DFT results

1. GaN (gallium mononitride) [#186], wurtzite structure, in tension along [0001], other stresses relaxed: DFT-r2SCAN [21̄1̄0] lateral strain at a longitudinal tensile strain of 13.4% -1.3 %, [21̄1̄0] lateral strain at a longitudinal tensile strain of 15% -1.2 %, [21̄1̄0] lateral strain at a longitudinal tensile strain of 17.5% -0.8 %
2. Si (elemental silicon) [#227], in tension along [100], other stresses relaxed: DFT-r2SCAN [010] lateral strain at a longitudinal tensile strain of 1% -0.3 %, [010] lateral strain at a longitudinal tensile strain of 2.5% -0.6 %, [010] lateral strain at a longitudinal tensile strain of 5% -1.2 %, [010] lateral strain at a longitudinal tensile strain of 7.5% -1.7 %, [010] lateral strain at a longitudinal tensile strain of 10% -2.1 %, [010] lateral strain at a longitudinal tensile strain of 12.5% -2.5 %
3. NbN (niobium(III) nitride) [#225], in tension along [110], other stresses relaxed: DFT-r2SCAN (remark: in r2SCAN the structure is unstable, or nearly so, even before it's strained) [001] lateral strain at a longitudinal tensile strain of 1% -0.1 %, [001] lateral strain at a longitudinal tensile strain of 2.5% -0.2 %, [001] lateral strain at a longitudinal tensile strain of 5% -0.6 %, [001] lateral strain at a longitudinal tensile strain of 6.2% -0.8 %, [001] lateral strain at a longitudinal tensile strain of 6.6% -0.8 %, [001] lateral strain at a longitudinal tensile strain of 6.9% -0.9 %
4. NiAl (nickel monoaluminide) [#221], under a constant hydrostatic pressure of 4 GPa, in tension along [111], other stresses relaxed, stress and strain counted from the hydrostatic state: DFT-r2SCAN (remark: past the first instability in r2SCAN) [11̄0] lateral strain at a longitudinal tensile strain of 15% -3.0 %, [11̄0] lateral strain at a longitudinal tensile strain of 17.5% -3.5 %, [11̄0] lateral strain at a longitudinal tensile strain of 20% -4.0 %, [11̄0] lateral strain at a longitudinal tensile strain of 22.5% -4.5 %, [11̄0] lateral strain at a longitudinal tensile strain of 25% -5.0 %, [11̄0] lateral strain at a longitudinal tensile strain of 27.5% -5.4 %
5. Ir (iridium) [#225], in tension along [100], other stresses relaxed: DFT-r2SCAN (remark: past the first instability in r2SCAN) [010] lateral strain at a longitudinal tensile strain of 12.5% -2.8 %, [010] lateral strain at a longitudinal tensile strain of 15% -3.3 %, [010] lateral strain at a longitudinal tensile strain of 17.5% -3.8 %, [010] lateral strain at a longitudinal tensile strain of 20% -4.3 %, [010] lateral strain at a longitudinal tensile strain of 22.5% -4.7 %, [010] lateral strain at a longitudinal tensile strain of 25% -5.1 %
6. Ru (elemental ruthenium) [#194], under a constant hydrostatic pressure of 4 GPa, in tension along [0001], other stresses relaxed, stress and strain counted from the hydrostatic state: DFT-r2SCAN (remark: past the first instability in r2SCAN) [21̄1̄0] lateral strain at a longitudinal tensile strain of 10% -1.7 %, [21̄1̄0] lateral strain at a longitudinal tensile strain of 12.5% -2.0 %, [21̄1̄0] lateral strain at a longitudinal tensile strain of 15% -2.4 %, [21̄1̄0] lateral strain at a longitudinal tensile strain of 17.5% -2.9 %, [21̄1̄0] lateral strain at a longitudinal tensile strain of 20% -3.3 %, [21̄1̄0] lateral strain at a longitudinal tensile strain of 22.5% -3.7 %
7. AlN (aluminium nitride) [#186], periodically ordered alloy containing 1 B_Al per 2 Al lattice sites, wurtzite structure, neutral AlBN2 cell of symmetry P3m1, B fills whole (0001) planes, in tension along [0001], other stresses relaxed: DFT-r2SCAN [21̄1̄0] lateral strain at a longitudinal tensile strain of 1% -0.2 %, [21̄1̄0] lateral strain at a longitudinal tensile strain of 2.5% -0.4 %, [21̄1̄0] lateral strain at a longitudinal tensile strain of 5% -0.7 %, [21̄1̄0] lateral strain at a longitudinal tensile strain of 7.5% -1.0 %, [21̄1̄0] lateral strain at a longitudinal tensile strain of 10% -1.2 %, [21̄1̄0] lateral strain at a longitudinal tensile strain of 12.5% -1.3 %
8. La2O3 [P-3m1], A-type structure, in tension along [10-10], other stresses relaxed: DFT-r2SCAN lateral strain normal to both the tensile axis and [1̄21̄0] at 15% elongation -1.4 %, lateral strain normal to both the tensile axis and [1̄21̄0] at 17.5% elongation -1.6 %, lateral strain normal to both the tensile axis and [1̄21̄0] at 20% elongation -2.2 %, lateral strain normal to both the tensile axis and [1̄21̄0] at 22.5% elongation -3.3 %, lateral strain normal to both the tensile axis and [1̄21̄0] at 24% elongation -4.5 %, lateral strain normal to both the tensile axis and [1̄21̄0] at 25% elongation -5.3 %
9. GaAs (gallium monoarsenide) [#216], in tension along [110], other stresses relaxed: DFT-r2SCAN [001] lateral strain at a longitudinal tensile strain of 1% -0.4 %, [001] lateral strain at a longitudinal tensile strain of 2.5% -1.1 %, [001] lateral strain at a longitudinal tensile strain of 5% -2.2 %, [001] lateral strain at a longitudinal tensile strain of 7.5% -3.3 %, [001] lateral strain at a longitudinal tensile strain of 10% -4.5 %, [001] lateral strain at a longitudinal tensile strain of 12.5% -5.7 %
10. InP (indium monophosphide) [#216], under a constant hydrostatic pressure of 4 GPa, in tension along [111], other stresses relaxed, stress and strain counted from the hydrostatic state: DFT-r2SCAN [11̄0] lateral strain at a longitudinal tensile strain of 15% -2.9 %
11. In (indium metal) [#139], body-centred tetragonal structure, in tension along [100], other stresses relaxed: DFT-r2SCAN (remark: in r2SCAN the structure is unstable, or nearly so, even before it's strained) [010] lateral strain at a longitudinal tensile strain of 1% 0.1 %, [010] lateral strain at a longitudinal tensile strain of 1.75% 0.6 %, [010] lateral strain at a longitudinal tensile strain of 2.1% 0.7 %, [010] lateral strain at a longitudinal tensile strain of 2.5% 1.0 %
12. WSi2 [I4/mmm], C11b structure, under a constant hydrostatic tension of 2 GPa, in tension along [001], other stresses relaxed, stress and strain counted from the hydrostatic state: DFT-r2SCAN (remark: past the first instability in r2SCAN) lateral strain normal to both the tensile axis and [100] at 10% elongation -1.5 %, lateral strain normal to both the tensile axis and [100] at 12.5% elongation -1.9 %, lateral strain normal to both the tensile axis and [100] at 15% elongation -2.2 %, lateral strain normal to both the tensile axis and [100] at 16.2% elongation -2.3 %, lateral strain normal to both the tensile axis and [100] at 17.5% elongation -2.4 %, lateral strain normal to both the tensile axis and [100] at 20% elongation -2.6 %